Calculated properties

At the HSE06-D3(BJ)//r2SCAN+rVV10 level, the reaction La(hfac)2* + Hhfac(g) → La(hfac)3* + H* (on O) at a top La atom (originally bonded to 6 O) on pristine (0001) facet of h-La2O3 (1.20 nm² supercell) (remark: not checked against measurements; a state may be metastable; crowded by its periodic images) shows a reaction energy of the ligand's uptake of -2.11 eV.
At the HSE06-D3(BJ)//r2SCAN+rVV10 level, the reaction La(C2H5)* + F* + Zn(C2H5)2(g) → La(C2H5)2* + ZnF(C2H5)(g) at a top La atom (originally bonded to 9 F) on (0001)-oriented LaF3 surface (1.33 nm² supercell) (remark: not checked against measurements; a state may be metastable) shows a reaction energy of the ligand's uptake of 1.73 eV.
According to HSE06-D3(BJ)//r2SCAN+rVV10, the reaction Al(Me2amd)2* + H(Me2amd)(g) → Al(Me2amd)3* + H* (on O) (Me2amd = N,N'-dimethylacetamidinate) at a top Al atom (originally bonded to 3 O) on clean a-Al2O3 (1.11 nm² supercell) (remark: not checked against measurements; a state may be metastable; crowded by its periodic images; one patch of a glass that a learned potential made) has a reaction energy of the ligand's uptake of -0.64 eV.
According to ωB97M-V//r2SCAN+rVV10, the reaction Hf* + en(g) → Hf(en)* (en = ethylenediamine) at a top Hf atom (originally bonded to 4 O and 3 Cl) on chlorinated m-HfO2(-111) with 9.2 Cl/nm² (1.31 nm² supercell) (remark: not checked against measurements; includes the strain of a crowded layer; may include a rearrangement of the surface) has a reaction energy of the ligand's uptake of -2.36 eV.
According to rev-vdW-DF2//r2SCAN+rVV10, the reaction GaI2* + F* + SiI4(g) → GaI3* + SiFI3(g) at a top Ga atom (originally bonded to 3 F and 2 O) on (010) surface of fluorinated β-Ga2O3, 11.6 F atoms/nm² (1.37 nm² supercell) (remark: not checked against measurements; a state may be metastable; the surface is metastable, as it has a lower form) has a reaction energy of the ligand's uptake of -0.89 eV.
At the ωB97M-V//r2SCAN+rVV10 level, the reaction Ti(acac)3* + F* + Hacac(g) → Ti(acac)4* + HF(g) at a top Ti atom (originally bonded to 4 O and 2 F) on fluorinated anatase TiO2(101), with 10.3 F per nm² (1.16 nm² cell) (remark: not checked against measurements; a state may be metastable; crowded by its periodic images) shows a reaction energy of the ligand's uptake of 0.67 eV.
According to HSE06-D3(BJ)//r2SCAN+rVV10, the reaction Zr* + TMEDA(g) → Zr(TMEDA)* (TMEDA = tetramethylethylenediamine) at a top Zr atom (originally bonded to 6 F) on (-111) crystal plane of beta-phase ZrF4, as a surface (1.80 nm² supercell) (remark: not checked against measurements) has a reaction energy of the ligand's uptake of -1.59 eV.
According to HSE06-D3(BJ)//r2SCAN+rVV10, the reaction Ni* + Cl* + NH3(g) → Ni(NH2)* + HCl(g) at a top Ni atom (originally bonded to 5 Cl) on (10-14)-oriented NiCl2 surface (1.44 nm² supercell) (remark: not checked against measurements) has a reaction energy of the ligand's uptake of 0.73 eV.
At the HSE06-D3(BJ)//r2SCAN+rVV10 level, the reaction Zr(C2H5)2* + F* + Zn(C2H5)2(g) → Zr(C2H5)3* + ZnF(C2H5)(g) at a top Zr atom (originally bonded to 6 F) on (100) crystal plane of beta-phase ZrF4, as a surface (1.54 nm² supercell) (remark: not checked against measurements) shows a reaction energy of the ligand's uptake of 2.29 eV.
According to ωB97M-V//r2SCAN+rVV10, the reaction Al(hfac)* + F* + Hhfac(g) → Al(hfac)2* + HF(g) at a top Al atom (originally bonded to 5 F) on α-AlF3(11-20) (1.39 nm² cell) (remark: not checked against measurements; a state may be metastable) has a reaction energy of the ligand's uptake of -0.60 eV.
According to rev-vdW-DF2//r2SCAN+rVV10, the reaction Ga* + F* + Hacac(g) → Ga(acac)* + HF(g) at a top Ga atom (originally bonded to 5 F) on GaF3(01-12) at its fivefold site (2.01 nm² supercell) (remark: not checked against measurements) has a reaction energy of the ligand's uptake of -1.01 eV.
According to ωB97M-V//r2SCAN+rVV10, the reaction Mn(hfac)* + Cl* + Hhfac(g) → Mn(hfac)2* + HCl(g) at a top Mn atom (originally bonded to 5 Cl) on MnCl2(10-14) (1.58 nm² cell) (remark: not checked against measurements) has a reaction energy of the ligand's uptake of -0.04 eV.
At the r2SCAN+rVV10 level, the reaction Zr(hfac)3* + F* + Hhfac(g) → Zr(hfac)4* + HF(g) at a top Zr atom (originally bonded to already come out onto the surface, 6.4 Å from its site, and has 6 F) on fluorinated monoclinic ZrO2(-111), with 18.0 F per nm² (in a rebuilt form of the surface, 1.33 nm² cell) (remark: not checked against measurements; crowded by its periodic images; the surface has many rebuilt forms, and lower ones may exist; the surface is metastable, as it has a lower form) shows a reaction energy of the ligand's uptake of 0.65 eV.
According to RPBE//r2SCAN+rVV10, the reaction InCl3* + N2H4(g) → InCl3(N2H4)* at a top In atom (originally bonded to 5 O) on pristine bixbyite In2O3(111) surface (1.78 nm² supercell) (remark: not checked against measurements; a state may be metastable; the last uptake includes an O atom's return to its site) has a reaction energy of the ligand's uptake of -1.21 eV.
According to HSE06-D3(BJ)//r2SCAN+rVV10, the reaction Si* + F* + NH3(g) → Si(NH2)* + HF(g) at a top Si atom (originally bonded to 3 O and 1 F) on α-cristobalite SiO2(101) with 4.9 F per nm² (1.63 nm² cell) (remark: not checked against measurements) has a reaction energy of the ligand's uptake of 0.67 eV.
At the HSE06-D3(BJ)//r2SCAN+rVV10 level, the reaction Sn* + Htfac(g) → Sn(tfac)* + H* (on O) (tfac = trifluoroacetylacetonate) at a top Sn atom (originally bonded to 5 O) on bare rutile SnO2(110) (1.29 nm² cell) (remark: not checked against measurements; sensitive to the slab's thickness) shows a reaction energy of the ligand's uptake of -3.07 eV.